Formula & Symmetry & System & Theory & Remark & Result \\
\hline
cubic CuO4Rh2 & - & S_{O}, 1 in 16 & vdW-DF & - & net μ_spin per cell 1.762 Bohr magnetons; largest atomic spin magnetic moment 0.171 Bohr magnetons \\
K3NbSe2Te2 & Fmm2 & Bi substituting for Te, 1 in 8 & DFT-r2SCAN & - & net μ_spin per cell 1 Bohr magnetons; largest atomic spin magnetic moment 0.346 Bohr magnetons \\
stannite-type Cu2SiTe4Zn & - & Ru_{Zn}, 1 in 5 & DFT-PBEsol & doubtful: the moment doesn't fit the electron count, so bands are partly filled on this k-mesh & net μ_spin per cell 1.231 Bohr magnetons; largest atomic spin magnetic moment 0.560 Bohr magnetons \\
Cl4Fr2Mn & I4/mmm, No. 139 & Te_{Cl} (next to 1 Mn), 1 in 16 & DFT-PBEsol & - & net μ_spin per cell 1 Bohr magnetons; largest atomic spin magnetic moment 4.343 Bohr magnetons \\
CrS6Sc3 & R-3, No. 148 & Br_{S}, 16.7% Br & DFT (LDA) & - & net μ_spin per cell 4 Bohr magnetons; largest atomic spin magnetic moment 3.824 Bohr magnetons \\
chalcopyrite As2CdSi & - & Ir_{Si}, 1 in 8 & DFT (LDA) & doubtful & net μ_spin per cell 0.000 Bohr magnetons; largest atomic spin magnetic moment 0.000 Bohr magnetons \\
O5VY2 & C2/c, No. 15 & In_{V}, 1 in 4 & DFT-PBEsol & - & net μ_spin per cell 2 Bohr magnetons; largest atomic spin magnetic moment 0.522 Bohr magnetons \\
Cu2OTi4 & Fd-3m, No. 227 & Zn_{Cu}, 1 in 8 & DFT-HSE06 & - & net μ_spin per cell 7.308 Bohr magnetons; largest atomic spin magnetic moment 0.599 Bohr magnetons \\
Ag2Br6NaSb & R3, No. 146 & neutral Ag_{i}, 30-atom cell & PBEsol+D3(BJ) & doubtful: the moment doesn't fit the electron count, so bands are partly filled on this k-mesh & net μ_spin per cell 0.786 Bohr magnetons; largest atomic spin magnetic moment 0.211 Bohr magnetons \\
MgScAlO4 & Imma & neutral Sc vacancy, 28-atom cell & DFT (LDA) & - & net μ_spin per cell 3 Bohr magnetons; largest atomic spin magnetic moment 0.343 Bohr magnetons \\
Ba3MoO6 & R-3, No. 148 & Nb_{Mo} (site 2 of 2), 1 in 4 & vdW-DF-cx & - & net μ_spin per cell 1 Bohr magnetons; largest atomic spin magnetic moment 0.089 Bohr magnetons \\
3R β-CCuNS & - & Fe_{Cu}, 1 in 8 & AM05 & - & net μ_spin per cell 3 Bohr magnetons; largest atomic spin magnetic moment 2.617 Bohr magnetons \\
SiCl2 & Pnma & As substituting for Si, 1 in 8 & rVV10 & doubtful & net μ_spin per cell 0.118 Bohr magnetons; largest atomic spin magnetic moment 0.014 Bohr magnetons \\
CaIn2O6Ti & R3, No. 146 & neutral Ca_{i}, 40-atom cell & DFT-r2SCAN & - & net μ_spin per cell 1.926 Bohr magnetons; largest atomic spin magnetic moment 0.671 Bohr magnetons \\
Ba2LaNbO6 & P2_1/c, No. 14 & neutral V_{Ba}, 40-atom cell & DFT-r2SCAN & doubtful & net μ_spin per cell 2 Bohr magnetons \\
Ag2FeSnSe4 & Pmn21 & Pb substituting for Sn, 1 in 4 & DFT-PBEsol & - & net μ_spin per cell 0.055 Bohr magnetons; largest atomic spin magnetic moment 3.084 Bohr magnetons \\
Cu & - & Mo_{Cu}, 1 in 27 & DFT-PBEsol & doubtful & net μ_spin per cell 1.049 Bohr magnetons \\
BaPdI4O12 & P1 & Sn substituting for I (site 3 of 4), 25% Sn & DFT-r2SCAN & - & net μ_spin per cell 1 Bohr magnetons; largest atomic spin magnetic moment 0.420 Bohr magnetons \\
petedunnite (CaO6Si2Zn) & C2/c, No. 15 & Sb_{Si}, 1 in 8 & vdW-DF & - & net μ_spin per cell 1 Bohr magnetons; largest atomic spin magnetic moment 0.314 Bohr magnetons \\
ScAgH4Cr2O10 & P-1 & Nb substituting for Cr, 1 in 6 & r2SCAN+rVV10 & - & net μ_spin per cell 1 Bohr magnetons; largest atomic spin magnetic moment 0.460 Bohr magnetons \\
BiLaRb2Se4 & P2/m, No. 10 & Zn_{Bi}, 1 in 4 & DFT (LDA) & - & net μ_spin per cell 1 Bohr magnetons; largest atomic spin magnetic moment 0.442 Bohr magnetons \\
W2S3Te & - & V substituting for W (next to 5 S and 1 Te) in a sheet, 1 in 12 & DFT-PBEsol & - & net μ_spin per cell 1 Bohr magnetons; largest atomic spin magnetic moment 0.305 Bohr magnetons \\
NaO & P6_3/mmc, No. 194 & neutral Cu_{i}, 32-atom cell & r2SCAN+D3(BJ) & - & net μ_spin per cell 1 Bohr magnetons; largest atomic spin magnetic moment 0.286 Bohr magnetons \\
α-UO3 & P-3m1 & Cl substituting for O (2-fold site), 1 in 27 & LDA+U+SOC & doubtful & net μ_spin per cell 0.463 Bohr magnetons; largest atomic spin magnetic moment 0.470 Bohr magnetons; highest atom-resolved orbital moment m_L in absolute value 1.207 Bohr magnetons \\
high-temperature hexagonal Al2BaO4 & - & Zn_{Al}, 1 in 12 & DFT-PBEsol & - & net μ_spin per cell 1 Bohr magnetons; largest atomic spin magnetic moment 0.138 Bohr magnetons \\
CdFe2O4 & I4_1/amd, No. 141 & neutral F_{i}, 28-atom cell & DFT-PBEsol & doubtful: the cells may be in different spin or electronic states, so their differences needn't come from the stated change & net μ_spin per cell 0.497 Bohr magnetons \\
Bi2LaO6Sc & R3, No. 146 & P_{O} (site 2 of 2), 1 in 24 & OFR2 & - & net μ_spin per cell 1 Bohr magnetons; largest atomic spin magnetic moment 0.227 Bohr magnetons \\
BaF5Y & C2/c, No. 15 & Eu_{Y}, 1 in 4 & EV93 & - & net μ_spin per cell 6.018 Bohr magnetons; largest atomic spin magnetic moment 5.906 Bohr magnetons \\
chalcopyrite CuGaTe2 & - & Se_{Cu}, 1 in 16 & DFT (LDA) & - & net μ_spin per cell 0.956 Bohr magnetons; largest atomic spin magnetic moment 0.383 Bohr magnetons \\
ordered In0.5Ga0.5S0.5Te0.5 & P-6m2, No. 187 & As_{Te}, 1 in 8 & TM & doubtful & net μ_spin per cell 0.171 Bohr magnetons; largest atomic spin magnetic moment 0.030 Bohr magnetons \\
Sr2LaSbO6 & P21/c & neutral Sb vacancy, 40-atom cell & DFT-PBEsol & doubtful: the cell isn't fully relaxed & net μ_spin per cell 1.546 Bohr magnetons; largest atomic spin magnetic moment 0.487 Bohr magnetons \\
zircon-type GdO4V & - & Ir_{V}, 1 in 6 & DFT-PBEsol & - & net μ_spin per cell 42 Bohr magnetons; largest atomic spin magnetic moment 6.879 Bohr magnetons \\